amorphous InGaZnO4 (cooled at 270 K/ps), O atom (of a hydroxyl; neighbours Ga at 1.87 Å (which has 4 O), In at 2.14 Å (6 O); H at 1.022 Å; 1.02 Å from the defect) at interstitial H (charge +1; as a hydroxyl; nearest metals Ga at 2.3 Å, Zn at 2.5 Å, Zn at 2.7 Å, In at 2.8 Å and In at 3.5 Å); HSE06 on r2SCAN geometries (remark: such values missed their lab check; a learned potential made the glass; includes a lasting rearrangement of the glass); ¹⁷O quadrupole coupling constant (C_Q) 6.53 MHz; quadrupolar asymmetry parameter η$_{Q}$ 0.21